Calculated properties

Q: What does HSE06 give for a Si dangling bond (backed by two Si and one Ge, a model of the Pb1 centre) with added Br near the interface of SiO2 on Si0.75Ge0.25(001) pseudomorphic to Si (d_int = 1.0 Å (in Si0.75Ge0.25, from interface #1)) (remark: one site in one model; the site was built around H, so may be tight; a lower structure may be missing; its depth differs with its charge; not checked against measurements)?
A: The energy gain on capture of a free Br atom (positive if bound) without change of the charge state 0 is 2.17 eV, the E_b vs. free Br atom (E_F = E_V of Si0.75Ge0.25, positive when bound) is 2.17 eV, the binding energy with respect to free atomic bromine for a mid-gap Fermi level in Si0.75Ge0.25 (positive means favourable) is 2.17 eV and the bromine binding energy referenced to the isolated atom in the n-type limit (Fermi energy at the CBM of Si0.75Ge0.25, positive if favorable) is 2.04 eV.